Calculated properties

GW (G0W0@PBE) gives AsSb3Se3Te3 (No. 160) (remark: doubtful: the step to a band edge, which was taken from another method's bands, may not hold here) a calculated direct gap Eg,dir of 0.308 eV. PBEsol predicts that anatase titanium dioxide (No. 141) has an E_f of -3.16 eV/atom. In experiments on it, the formation enthalpy is -939.7 kJ/mol (anatase, 298 K).